Simulation summary

crystal  space group  method  computed bandgap energy [eV]  expt.
hexagonal LaCeBr6  P-6  r²SCAN+U  1.95  -
CaPbCr2O8  P-3m1  HSE06 hybrid DFT  3.57  -
orthorhombic RbHg(OCN)3  Pnma  r2SCAN meta-GGA  3.77  -
ScPdP  P21/m  HSE06 hybrid DFT  0.00  -
tetragonal cesium lead iodide dibromide  P4/mbm  r²SCAN+rVV10  1.88  -
orthorhombic AgMg2F5  Cmcm  HSE06 hybrid DFT  4.28  -
V3FeAs4  Pm  HSE06 hybrid DFT  0.00  -
monoclinic Ba3Zn6Si4TeO20  C2/m  GW (G0W0 from r²SCAN)  5.58  Ba3Zn6Si4TeO20 (monoclinic): band gap = 4.4 eV
tetragonal La2PdAu3Ga4  P-4m2  r2SCAN meta-GGA  0.00  -
YAlSi  I41md  r2SCAN meta-GGA  0.00  -
orthorhombic chromous oxide  Cccm  HSE06 hybrid DFT  2.84  -
orthorhombic Sc2Zn3Al3  Pmmm  r2SCAN meta-GGA  0.00  -
orthorhombic SrCaSi  Pnma  GW (G0W0 from r²SCAN)  1.00  -
hexagonal Ca5Ga2Al3Sn  P-6m2  r2SCAN meta-GGA  0.00  -
triclinic KAg2ZrF8  P-1  HSE06 hybrid DFT  1.22  -
orthorhombic YbUTe4  Imm2  HSE06 hybrid DFT  0.00  -
rhombohedral CsNaTc2O8  R-3m  HSE06 hybrid DFT  4.96  -
rhombohedral Cs3Rb3VBr8  R-3m  HSE06 hybrid DFT  3.54  -
monoclinic CaIrF6·2H2O  P2_1/c  HSE06 hybrid DFT  2.21  -
monoclinic Pb2Pt3O8  C2/m  HSE06 hybrid DFT  2.05  -
triclinic C13H11Br2NO  P-1  HSE06 hybrid DFT  2.52  -
orthorhombic KGdAuSe3  Cmcm  r²SCAN+rVV10  0.00  -
tetragonal RbCmTe4  P4/nbm  r²SCAN+rVV10  0.54  -
tetragonal Sr2Ni4ZnGe3  P-4m2  r2SCAN meta-GGA  0.00  -